First-principles data

MACE-MPA-0 (machine-learned potential) predicts that MnFe3 (space group Pm-3m) has a volume of 11.0 Å3/atom.
PET-OMAD-S (machine-learned potential) predicts that Ti4Nb3 (space group R-3m) (remark: doubtful: it relaxed to a cell whose proportions differ from the given one's by over 8%) has a volume of 16.8 Å3/atom.
HSE predicts that ordered KNaS0.5Se0.5 (space group P4mm) has a volume of 27.5 Å3/atom.
r²SCAN predicts that Ca2Sn3As (space group Cm) has a volume of 27.1 Å3/atom.